Formula; Symmetry; System; Theory; Remark; Surface energy σ [J/m2]
In4GeS3; I4/mmm; (100) surface, 13.9 Å film; HSE; doubtful: it includes the strain energy of another functional's geometry; 0.29